cubic rhenium trioxide
functional: r2SCAN
mass per unit volume: 7.39 g cm⁻³
energy relative to the most stable decomposition products: -523 meV per atom
N(EF): 0.21 per eV per atom
measured: density = 7.43 g/cm³

Na2TiO3 [P-1, #2]
functional: HSE06
remark: without LO-TO splitting
ω_max(Γ): 663 1/cm

SrP [P-62m, #189]
functional: r²SCAN+rVV10 with independent particles and r²SCAN+rVV10's gap, where absorption reaches 1 per μm
remark: by direct transitions alone, 0.72 eV above the indirect gap
photon energy at α = 1 × 10⁴ cm⁻¹: 1.45 eV

Ti2ReTc5 [R-3m, #166]
functional: r2SCAN
mass per unit volume: 10.99 g cm⁻³
atomisation energy per atom: 6.32 eV/atom
N(EF): 0.70 per eV per atom